Computed values

* Ga2Ge2O7 [No. 14]: r²SCAN stiffness coefficient c44 54.5 GPa, stiffness coefficient c55 60.9 GPa, stiffness coefficient c66 57.0 GPa, stiffness coefficient c15 28.8 GPa, stiffness coefficient c25 17.7 GPa, stiffness coefficient c35 14.9 GPa
* NiAu6Zn5 [No. 71]: r²SCAN dNN(Au–Zn) 2.68 Å, dNN(Ni–Au) 2.69 Å